Computed values

Within PBEsol ΔSCF on r2SCAN+rVV10 geometries, an O atom (in O2Ru; bonded to Ru) of reacted RuO4 (split into O2Ru (on Ru) and 2 × O (on Ru)) on adsorbate-free Ru(0001) (surface coverage 0.99 nm⁻²) (remark: not checked against measurements; other products may be lower) is found to have a core-level O 1s binding-energy shift (relative to O bonded to Ru in gaseous RuO4, after adding the adsorbate-free surface's work function) of -4.75 eV. nitrogen incorporated in place of oxygen in the amorphous InGaZnO4 network was studied in r2SCAN meta-GGA (remark: a learned potential made the glass; not checked against measurements, and a related check on crystals missed), where its standard deviation over sites of the transition level (+1/-1) equals 0.22 eV and its standard deviation over sites of the transition level above valence band (+1/-1) equals 0.23 eV. The reaction Ru(dmbd)(CO)3 → Ru(dmbd)(CO)2* + CO* (Ru(dmbd)(CO)3 = tricarbonyl(2,3-dimethylbutadiene)ruthenium) at a full inhibitor layer of aniline (bound by aniline → C6H6N* + ½ H2; 4.5 per nm²) on bare (100) face of TiN (1.78 nm² supercell, gas pressure 10 Pa) was studied in transition-state theory on r2SCAN+rVV10 (remark: not checked against measurements; from a constrained structure, not a true saddle; its electronic state is in doubt; the inhibitors move aside, over an unknown barrier; with estimated vibrations), where its Arrhenius activation energy of the reaction from the adsorbed state (250 °C) equals 3.76 eV, its log10 of the prefactor of the reaction from the adsorbed state in s⁻¹ (250 °C) equals 11.8, its log10 of the rate constant of the reaction from the adsorbed state in s⁻¹ (250 °C) equals -24.4 and its log10 of the reaction probability per collision (250 °C) equals -39.7. Within ωB97M-V//ωB97X-D3(BJ), the dissociative attachment of a free electron to AlH2(CF3) (gas phase, products AlH(CF3)⁻ and H) (remark: not checked against measurements) is found to have a thermochemical threshold energy at 0 K of 1.72 eV. Within LAK on r2SCAN geometries, an O atom (bonded to 1 In and 2 Ga; 2.80 Å from the defect) at interstitial H (charge -1; as H on metal; nearest metals Ga at 1.8 Å, In at 1.8 Å, Zn at 2.9 Å, In at 3.0 Å and In at 3.3 Å) in amorphous InGaZnO_x (In/Ga/Zn molar ratio 3/1/2) (remark: such values missed their lab check; a learned potential made the glass; usually not the lowest form at this charge) is found to have a quadrupole coupling C_Q of ¹⁷O of 4.89 MHz. A free-standing (111) slab, 1.19 nm thick, of cubic W (Im-3m) (conduction along [1-21] at 300 K, 13 atomic planes thick) was studied in r2SCAN meta-GGA (remark: not checked against measurements), where its ballistic conductance per width equals 7.57 G₀/nm, its ballistic conductance per cross-sectional area equals 0.493 ×10¹⁵ S/m², its ratio to the bulk's ballistic conductance per area equals 0.596 and its ratio to the bulk's conductivity (at the same constant relaxation time) equals 0.254. Within ωB97X-D3(BJ), gaseous CuI⁺ (doublet, cation of: copper monoiodide) is found to have a Hirshfeld charge on the Cu atom of 0.64 e, a Hirshfeld charge on the I atom of 0.36 e, a Hirshfeld spin population on the Cu atom of 0.08 and a Hirshfeld spin population on the I atom of 0.92. Within r2SCAN meta-GGA, P21/c ZrO2 with 6.25% of the cations replaced by Sm, charge-balanced by O vacancies at 1.56% site concentration (zero external stress, random alloy modelled by one Zr30Sm2O63 SQS) (remark: not checked against measurements) is found to have an energy relative to the polar Pca21 phase of -36.1 meV per formula unit. Within PBEsol at r2SCAN's lattice, the B–N complex (B_Si–N_Si) in diamond cubic Si (Fd-3m) (charge -1, C3v symmetry, local vibrational mode: the highest of 2, 2-fold degenerate) is found to have a harmonic wavenumber (64-site cell, one k-point) of 718 cm-1. Within transition-state theory on rev-vdW-DF2 on r2SCAN+rVV10 geometries, one H2O molecule in carbon-doped oxide (SiCOH) with one CH3 for every three Si (amorphous Si30C10O55H30 model) (remark: not checked against measurements; the glass is a bond-switching model; may hold only below about 10^4 Pa; uncertain by an order of magnitude or more; a real film may be far more permeable; in some cells one of the path's saddles is unconfirmed, so the barrier may be too low, or a lower path may be missing) is found to have a log10 of the permeability in mol/(m s Pa) (dilute gas, 25 °C, median over 5 cells) of -17.4. the gas-phase reaction GeI → Ge + I was studied in a collision-limit estimate on ωB97M-V//PBE0-D3(BJ) (remark: not checked against measurements; spin-orbit coupling is treated only roughly), where its log10 of an upper bound on the high-pressure rate constant in s⁻¹ (200 °C) equals -14.3, its log10 of an upper bound on the high-pressure rate constant in s⁻¹ (300 °C) equals -9.3 and its log10 of an upper bound on the high-pressure rate constant in s⁻¹ (400 °C) equals -5.8. the surface step SiClOC(CH3)(CHC(CH3)(O))* → SiOC(CH3)(CHC(CH3)(O))* + Cl* on the Si-terminated CoSi2(111) surface was studied in rev-vdW-DF2 (remark: this method missed its lab check), where its activation barrier from the adsorbed reactant equals 1.01 eV. Within r2SCAN+rVV10//rev-vdW-DF2, H2O* + I* → HI* + OH* on CoAl(110) (Al/Co termination) (remark: the same calculation in rev-vdW-DF2 missed its lab check; the slab's lower magnetic state isn't used) is found to have an activation barrier from the separately adsorbed reactants of 1.40 eV. Within DFT (PBEsol), the band of the O-H stretch of hydrogen-bonded OH bonded to two Ga (the 4th highest in wavenumber of 4 such; 2 modes per cell) on hydroxylated β-Ga2O3(010) (5.8 terminal OH/nm², 5.8 bridging OH/nm²) (supercell cross-section 1.4 nm²) (remark: not checked against measurements) is found to have an infrared intensity (per cell, field normal to the surface) of 270 km/mol. Within harmonic transition-state theory on r2SCAN+rVV10//rev-vdW-DF2, the reaction Al(CH3CH(CH2)CH3)3* + CuCl* → Al(CH3CH(CH2)CH3)3Cl* + Cu* on Al-terminated θ-CuAl2(001) (remark: the same calculation in rev-vdW-DF2 missed its lab check on barriers; the surface itself rearranges; only an estimate, as no saddle converged; further bonds break past the saddle) is found to have a log10 of the backward rate constant in s⁻¹ (300 °C, per site at unit coverages) of 2.2. A surface O atom (bonded to H and 2 Hf; 0.1 Å above the adsorbate-free surface's top heavy atom) beside reacted acetic acid (split into C2H3O2 (on Hf) and H (on O)) on clean monoclinic HfO2(-111) slab (surface coverage 0.76 nm⁻²) was studied in r2SCAN on r2SCAN+rVV10 geometries (remark: other products may be lower), where its Bader charge of O (ground state) equals -1.29 e and its Bader charge of O (with the core hole, counting its charge) equals -0.81 e. Within harmonic transition-state theory on rev-vdW-DF2, decomposition of adsorbed Zn(C2H5)F to adsorbed ZnF and adsorbed C2H5 on the Ir(111) surface (remark: this method missed its lab check on barriers) is found to have a log10 of the forward rate constant in s⁻¹ (200 °C) of 8.7, a log10 of the forward rate constant in s⁻¹ (300 °C) of 9.3, a log10 of the forward rate constant in s⁻¹ (400 °C) of 9.6, a log10 of the backward rate constant in s⁻¹ (300 °C, per site at unit coverages) of 2.6 and a log10 of the reaction probability per collision from the gas (300 °C) of 0.0. Within PBEsol on HSE06 geometries, Cr on the Si site in 4H-SiC (4H polytype, charge 0, spin 1, on the quasi-cubic site of Si, about C3v symmetry, nucleus: C with 3 Si at 1.88 Å and 1 Cr at 1.97 Å, 1.97 Å from the atom with the most spin) is found to have an isotropic ¹³C hyperfine coupling a of -16.2 MHz, an axial ¹³C hyperfine coupling b (A∥ = a + 2b) of -0.26 MHz and a net spin on the atom (in its Voronoi cell) of -0.018 electrons. Within r2SCAN meta-GGA, nitrogen incorporated in place of oxygen in an amorphous In-Zn-O network (In-to-Zn ratio of 1 to 2) (charge +1, as N bonded to an O, with O bonded to In at 2.18 Å, In at 2.21 Å, and N bonded to Zn at 2.06 Å, Zn at 2.07 Å, In at 2.18 Å, In at 2.37 Å) (remark: a learned potential made the glass) is found to have a O-N bond length of 1.585 Å, a highest harmonic wavenumber of the defect's atoms, with the host held of 695 cm-1, a Bader charge of that O of -0.90 e and a Bader charge of that N of -0.95 e. A Na interstitial in α-Al2O3 (μi = μi(pure element) for every species) was studied in rev-vdW-DF2 with HSE06 band edges (remark: a lower state may be missing; not checked against measurements), where its formation energy with Fermi level in mid gap equals 3.60 eV and its most stable charge with Fermi level in mid gap equals 1 e. Within r2SCAN+rVV10, monoclinic (P21/c) ZrO2 with Sn on 37.5% of the cation sites (stress-free, one quasi-random Zr20Sn12O64 cell) (remark: not checked against measurements; the monoclinic phase is strongly distorted) is found to have a mean optical permittivity of 4.64. Within r2SCAN+rVV10, the reaction H2O(g) → O(surface) + H2(g) on aluminum (111) surface, bare before adsorption, with 7.3 × 10¹⁴ O atoms/cm² adsorbed (0.83 nm^2 surface supercell) (remark: this method missed its lab check) is found to have a mean reaction energy (from zero up to this coverage) of -2.40 eV. Interstitial Au in β-Si3N4 (P63/m) (charge -1, atom: Au with 5 Si at 2.61 to 3.09 Å and 9 N at 2.65 to 2.92 Å, part of the defect) was studied in r2SCAN meta-GGA, where its Bader charge of Au (ground state) equals -0.74 e. Within ωB97M-V//r2SCAN+rVV10, Ta(NMe2)5 adsorbed on amorphous SiO2 with 4.1 Si-CH3 per nm² (adsorbed without dissociation, 0.69/nm²) (remark: not checked against measurements; one small patch, and a learned potential made the glass) is found to have an adsorption energy (negative if bound) of -0.82 eV. The reaction O-H* + Ru(tmm)(CO)3 → O-Ru(CO)3(tmm·H)* (Ru(tmm)(CO)3 = tricarbonyl(trimethylenemethane)ruthenium) at a full inhibitor layer of trimethoxy(propyl)silane (bound by Si(nPr)(OMe)3 + H* → SiC5H13O2* + CH4O; 1.6 per nm²) on a-Ta2O5 (4.7 OH/nm²) (simulation cell cross-section 1.27 nm²) was studied in r2SCAN+rVV10 (remark: not checked against measurements; a higher saddle may lie on the way; an unconfirmed saddle; one patch of a glass that a learned potential made; the slab has a lower form), where its transition-state energy (relative to the separated reactants) equals 0.74 eV, its activation barrier (from the adsorbed state) equals 1.44 eV and its shift of the transition-state energy by the inhibitor (inhibited less uninhibited surface, each at its best site) equals 0.48 eV. gaseous SiMe2F (name: fluorodimethylsilicon) was studied in PBE0-D3(BJ)//ωB97X-D3(BJ) (remark: this method's mean absolute error is over its lab check's limit), where its adiabatic electron affinity equals 1.01 eV. the gas-phase reaction SiF3N(CH3)2 → SiF3NCH3 + CH3 was studied in a collision-limit estimate on r2SCAN-D4//PBE0-D3(BJ) with Lindemann falloff (remark: not checked against measurements), where its log10 of an upper bound on the rate constant in s⁻¹ (300 °C, in 100 Pa of N2) equals -11.0. Within r2SCAN+rVV10, rutile TiO2 with 2 Ti replaced by Al and 1 oxygen vacancy in a supercell of 8 formula units ((110) epilayer, 0% biaxial strain, most stable atomic arrangement identified, sp. gr. Cm) (remark: not checked against measurements) is found to have a mean bond length of Al of 1.873 Å, a shortest bond of Al of 1.781 Å, an effective coordination number of Al of 5.4, a largest displacement of Al from its ideal site of 0.29 Å, a mean bond length of Ti of 1.927 Å and a shortest bond of Ti of 1.750 Å. W on Zr's site in ZrO2 (P42/nmc) was studied in DD-RSH-CAM, where its highest stable charge equals 2 e and its lowest stable charge equals -4 e. Within ωB97X-D3(BJ), the activated complex through which BBr3 and BH3 exchange ligands in the gas phase to form BHBr2 and BH2Br (singlet channel, step 1 out of 2) is found to have a magnitude of the imaginary frequency of 173 cm-1 and a total Hirshfeld charge on the first reactant's atoms of 0.17 e. Within ωB97M-V//ωB97X-D3(BJ), the dissociative attachment of a free electron to SbF2Cl (gas phase, products SbF2⁻ and Cl) (remark: not checked against measurements) is found to have a thermochemical threshold energy at 0 K of 2.19 eV. Within RPBE on rescaled r2SCAN geometries, a free-standing (110) slab, 0.72 nm thick, of cubic ScAl3 (Pm-3m) (5 atomic planes, Al termination on each side, ordered O adsorption on the top surface at 4.2 atoms nm⁻², [001] transport at 300 K) (remark: not checked against measurements) is found to have a ballistic conductance per width (Fermi level shifted by -0.2 eV) of 4.04 G₀/nm, a ballistic conductance per width (Fermi level shifted by -0.1 eV) of 3.21 G₀/nm, a ballistic conductance per width (Fermi level shifted by +0.1 eV) of 3.86 G₀/nm and a ballistic conductance per width (Fermi level shifted by +0.2 eV) of 4.38 G₀/nm.